First-principles data

## gas-phase reaction WCl4 + H2 → WHCl3 + HCl
transition-state theory on ωB97M(2)//PBE0-D3(BJ) results
remark: not checked against measurements; oxidative addition wasn't searched
log10 of the pseudo-first-order rate constant in s⁻¹ at 100 Pa of co-reactant and 200 °C: -8.5
log10 of the pseudo-first-order rate constant in s⁻¹ at 100 Pa of co-reactant and 300 °C: -6.1
log10 of the pseudo-first-order rate constant in s⁻¹ at 100 Pa of co-reactant and 400 °C: -4.5

## gas-phase reaction AlHMe2 + HF → AlMe2F + H2
transition-state theory on CCSD(T)//ωB97M-V results
remark: not checked against measurements; the reactants first form a complex; the barrier from the reactants' complex may be much higher
log10 of the pseudo-first-order rate constant in s⁻¹ at 100 Pa of co-reactant and 200 °C: 6.3
log10 of the pseudo-first-order rate constant in s⁻¹ at 100 Pa of co-reactant and 300 °C: 5.7
log10 of the pseudo-first-order rate constant in s⁻¹ at 100 Pa of co-reactant and 400 °C: 5.3

## gas-phase reaction Zn(iPr)2 + NH3 → Zn(iPr)(NH2) + C3H8
transition-state theory on ωB97M-V//PBE0-D3(BJ) results
remark: not checked against measurements; the barrier from the reactants' complex may be much higher
log10 of the pseudo-first-order rate constant in s⁻¹ at 100 Pa of co-reactant and 200 °C: -9.9
log10 of the pseudo-first-order rate constant in s⁻¹ at 100 Pa of co-reactant and 300 °C: -7.8
log10 of the pseudo-first-order rate constant in s⁻¹ at 100 Pa of co-reactant and 400 °C: -6.2

## gas-phase reaction Ga(acac) + H2O → Ga(OH) + Hacac, acac: acetylacetonato
transition-state theory on r2SCAN-D4//ωB97M-V results
remark: not checked against measurements; the saddle lies below the separated products; the barrier from the reactants' complex may be much higher
log10 of the pseudo-first-order rate constant in s⁻¹ at 100 Pa of co-reactant and 200 °C: 2.3
log10 of the pseudo-first-order rate constant in s⁻¹ at 100 Pa of co-reactant and 300 °C: 2.4
log10 of the pseudo-first-order rate constant in s⁻¹ at 100 Pa of co-reactant and 400 °C: 2.4

## gas-phase reaction SiH3(NEt2) + H2O → SiH2(NEt2)(OH) + H2
transition-state theory on CCSD(T)//PBE0-D3(BJ) results
remark: not checked against measurements; the barrier from the reactants' complex may be much higher
log10 of the pseudo-first-order rate constant in s⁻¹ at 100 Pa of co-reactant and 200 °C: -13.1
log10 of the pseudo-first-order rate constant in s⁻¹ at 100 Pa of co-reactant and 300 °C: -10.5
log10 of the pseudo-first-order rate constant in s⁻¹ at 100 Pa of co-reactant and 400 °C: -8.7

## gas-phase reaction WCp2H2 + NH3 → WCp2H(NH2) + H2
transition-state theory on ωB97M(2)//PBE0-D3(BJ) results
remark: not checked against measurements; the barrier from the reactants' complex may be much higher
log10 of the pseudo-first-order rate constant in s⁻¹ at 100 Pa of co-reactant and 200 °C: -25.7
log10 of the pseudo-first-order rate constant in s⁻¹ at 100 Pa of co-reactant and 300 °C: -20.6
log10 of the pseudo-first-order rate constant in s⁻¹ at 100 Pa of co-reactant and 400 °C: -17.1

## gas-phase reaction Ga(Me-amd) + H2O → Ga(OH) + HMe-amd, Me-amd: N,N'-dimethylacetamidinato
transition-state theory on ωB97M-V//PBE0-D3(BJ) results
remark: not checked against measurements; the saddle lies below the separated products; the reactants first form a complex; the barrier from the reactants' complex may be much higher
log10 of the pseudo-first-order rate constant in s⁻¹ at 100 Pa of co-reactant and 200 °C: 3.8
log10 of the pseudo-first-order rate constant in s⁻¹ at 100 Pa of co-reactant and 300 °C: 3.4
log10 of the pseudo-first-order rate constant in s⁻¹ at 100 Pa of co-reactant and 400 °C: 3.2

## the gas-phase reaction Cu(dmap) + H2O → Cu(OH) + Hdmap, dmap: 1-dimethylamino-2-propoxo
transition-state theory on ωB97M(2)//PBE0-D3(BJ) results
remark: not checked against measurements; the saddle lies below the separated products; the reactants first form a complex; the barrier from the reactants' complex may be much higher
log10 of the pseudo-first-order rate constant in s⁻¹ at 100 Pa of co-reactant and 200 °C: 1.6
log10 of the pseudo-first-order rate constant in s⁻¹ at 100 Pa of co-reactant and 300 °C: 2.6
log10 of the pseudo-first-order rate constant in s⁻¹ at 100 Pa of co-reactant and 400 °C: 3.4

## gas-phase reaction Hf(NEtMe)4 + H2S → Hf(NEtMe)3(SH) + HNEtMe
transition-state theory on r2SCAN-D4//PBE0-D3(BJ) results
remark: not checked against measurements; the barrier from the reactants' complex may be much higher
log10 of the pseudo-first-order rate constant in s⁻¹ at 100 Pa of co-reactant and 200 °C: 2.5
log10 of the pseudo-first-order rate constant in s⁻¹ at 100 Pa of co-reactant and 300 °C: 2.3
log10 of the pseudo-first-order rate constant in s⁻¹ at 100 Pa of co-reactant and 400 °C: 2.2

## gas-phase reaction SeI2 + NH3 → SeI(NH2) + HI
transition-state theory on ωB97M(2)//PBE0-D3(BJ) results
remark: not checked against measurements; the barrier from the reactants' complex may be much higher
log10 of the pseudo-first-order rate constant in s⁻¹ at 100 Pa of co-reactant and 200 °C: -5.2
log10 of the pseudo-first-order rate constant in s⁻¹ at 100 Pa of co-reactant and 300 °C: -3.9
log10 of the pseudo-first-order rate constant in s⁻¹ at 100 Pa of co-reactant and 400 °C: -3.0

## gas-phase reaction MgMe2 + H2O → MgMe(OH) + CH4
transition-state theory on ωB97M-V//PBE0-D3(BJ) results
remark: not checked against measurements; the reactants first form a complex; the barrier from the reactants' complex may be much higher
log10 of the pseudo-first-order rate constant in s⁻¹ at 100 Pa of co-reactant and 200 °C: 6.9
log10 of the pseudo-first-order rate constant in s⁻¹ at 100 Pa of co-reactant and 300 °C: 6.4
log10 of the pseudo-first-order rate constant in s⁻¹ at 100 Pa of co-reactant and 400 °C: 6.0

## gas-phase reaction Ru(EtCp)(dmpd) + H2O → Ru(dmpd)(OH) + EtCpH, dmpd: 2,4-dimethylpentadienyl
transition-state theory on CCSD(T)//PBE0-D3(BJ) results
remark: not checked against measurements; the saddle lies below the separated products; the barrier from the reactants' complex may be much higher
log10 of the pseudo-first-order rate constant in s⁻¹ at 100 Pa of co-reactant and 200 °C: -18.3
log10 of the pseudo-first-order rate constant in s⁻¹ at 100 Pa of co-reactant and 300 °C: -14.7
log10 of the pseudo-first-order rate constant in s⁻¹ at 100 Pa of co-reactant and 400 °C: -12.2

## gas-phase reaction BiMe3 + NH3 → BiMe2(NH2) + CH4
transition-state theory on PBE0-D3(BJ) results
remark: not checked against measurements; the barrier from the reactants' complex may be much higher
log10 of the pseudo-first-order rate constant in s⁻¹ at 100 Pa of co-reactant and 200 °C: -15.3
log10 of the pseudo-first-order rate constant in s⁻¹ at 100 Pa of co-reactant and 300 °C: -12.0
log10 of the pseudo-first-order rate constant in s⁻¹ at 100 Pa of co-reactant and 400 °C: -9.7

## gas-phase reaction WBr5 + SiH4 → WHBr4 + SiH3Br
transition-state theory on ωB97M(2)//PBE0-D3(BJ) results
remark: not checked against measurements; spin-orbit coupling is treated only roughly
log10 of the pseudo-first-order rate constant in s⁻¹ at 100 Pa of co-reactant and 200 °C: -3.9
log10 of the pseudo-first-order rate constant in s⁻¹ at 100 Pa of co-reactant and 300 °C: -2.8
log10 of the pseudo-first-order rate constant in s⁻¹ at 100 Pa of co-reactant and 400 °C: -1.9

## the gas-phase reaction ScCp3 + H2O → ScCp2(OH) + CpH
transition-state theory on CCSD(T)//PBE0-D3(BJ) results
remark: not checked against measurements; the reactants first form a complex; the barrier from the reactants' complex may be much higher
log10 of the pseudo-first-order rate constant in s⁻¹ at 100 Pa of co-reactant and 200 °C: 4.2
log10 of the pseudo-first-order rate constant in s⁻¹ at 100 Pa of co-reactant and 300 °C: 4.0
log10 of the pseudo-first-order rate constant in s⁻¹ at 100 Pa of co-reactant and 400 °C: 3.8

## gas-phase reaction OsCp2 + HF → OsCpF + CpH
transition-state theory on ωB97M(2)//PBE0-D3(BJ) results
remark: not checked against measurements; the saddle lies below the separated products; the barrier from the reactants' complex may be much higher
log10 of the pseudo-first-order rate constant in s⁻¹ at 100 Pa of co-reactant and 200 °C: -20.4
log10 of the pseudo-first-order rate constant in s⁻¹ at 100 Pa of co-reactant and 300 °C: -15.2
log10 of the pseudo-first-order rate constant in s⁻¹ at 100 Pa of co-reactant and 400 °C: -12.1

## gas-phase reaction SnI4 + HF → SnFI3 + HI
transition-state theory on PBE0-D3(BJ) results
remark: not checked against measurements; the barrier from the reactants' complex may be much higher
log10 of the pseudo-first-order rate constant in s⁻¹ at 100 Pa of co-reactant and 200 °C: -6.1
log10 of the pseudo-first-order rate constant in s⁻¹ at 100 Pa of co-reactant and 300 °C: -4.4
log10 of the pseudo-first-order rate constant in s⁻¹ at 100 Pa of co-reactant and 400 °C: -3.2

## gas-phase reaction Ti(NEt2)4 + NH3 → Ti(NH2)(NEt2)3 + HNEt2
transition-state theory on ωB97M-V//PBE0-D3(BJ) results
remark: not checked against measurements; the barrier from the reactants' complex may be much higher
log10 of the pseudo-first-order rate constant in s⁻¹ at 100 Pa of co-reactant and 200 °C: -6.2
log10 of the pseudo-first-order rate constant in s⁻¹ at 100 Pa of co-reactant and 300 °C: -4.8
log10 of the pseudo-first-order rate constant in s⁻¹ at 100 Pa of co-reactant and 400 °C: -3.8

## gas-phase reaction Si2Cl6 + NH3 → SiCl3(NH2) + SiHCl3
transition-state theory on r2SCAN-D4//PBE0-D3(BJ) results
remark: not checked against measurements; the barrier from the reactants' complex may be much higher
log10 of the pseudo-first-order rate constant in s⁻¹ at 100 Pa of co-reactant and 200 °C: -10.8
log10 of the pseudo-first-order rate constant in s⁻¹ at 100 Pa of co-reactant and 300 °C: -8.4
log10 of the pseudo-first-order rate constant in s⁻¹ at 100 Pa of co-reactant and 400 °C: -6.6

## the gas-phase reaction VBr4 + H2O → VBr3(OH) + HBr
transition-state theory on ωB97M-V//PBE0-D3(BJ) results
remark: not checked against measurements; the barrier from the reactants' complex may be much higher
log10 of the pseudo-first-order rate constant in s⁻¹ at 100 Pa of co-reactant and 200 °C: -1.8
log10 of the pseudo-first-order rate constant in s⁻¹ at 100 Pa of co-reactant and 300 °C: -0.9
log10 of the pseudo-first-order rate constant in s⁻¹ at 100 Pa of co-reactant and 400 °C: -0.3

## gas-phase reaction NiI2 + NH3 → NiI(NH2) + HI
transition-state theory on ωB97M-V//PBE0-D3(BJ) results
remark: not checked against measurements; the saddle lies below the separated products; the barrier from the reactants' complex may be much higher
log10 of the pseudo-first-order rate constant in s⁻¹ at 100 Pa of co-reactant and 200 °C: -5.4
log10 of the pseudo-first-order rate constant in s⁻¹ at 100 Pa of co-reactant and 300 °C: -3.7
log10 of the pseudo-first-order rate constant in s⁻¹ at 100 Pa of co-reactant and 400 °C: -2.4

## gas-phase reaction Ge2H6 + NH3 → GeH3(NH2) + GeH4
transition-state theory on ωB97M-V//PBE0-D3(BJ) results
remark: not checked against measurements; the barrier from the reactants' complex may be much higher
log10 of the pseudo-first-order rate constant in s⁻¹ at 100 Pa of co-reactant and 200 °C: -16.4
log10 of the pseudo-first-order rate constant in s⁻¹ at 100 Pa of co-reactant and 300 °C: -12.9
log10 of the pseudo-first-order rate constant in s⁻¹ at 100 Pa of co-reactant and 400 °C: -10.4

## the gas-phase reaction MoO2I2 + H2 → MoO2HI + HI
transition-state theory on ωB97M-V results
remark: not checked against measurements
log10 of the pseudo-first-order rate constant in s⁻¹ at 100 Pa of co-reactant and 200 °C: -11.8
log10 of the pseudo-first-order rate constant in s⁻¹ at 100 Pa of co-reactant and 300 °C: -9.0
log10 of the pseudo-first-order rate constant in s⁻¹ at 100 Pa of co-reactant and 400 °C: -7.0

## gas-phase reaction Se(NMe2)2 + H2O → Se(NMe2)(OH) + HNMe2
transition-state theory on r2SCAN-D4//ωB97M-V results
remark: not checked against measurements; the barrier from the reactants' complex may be much higher
log10 of the pseudo-first-order rate constant in s⁻¹ at 100 Pa of co-reactant and 200 °C: -9.2
log10 of the pseudo-first-order rate constant in s⁻¹ at 100 Pa of co-reactant and 300 °C: -7.1
log10 of the pseudo-first-order rate constant in s⁻¹ at 100 Pa of co-reactant and 400 °C: -5.6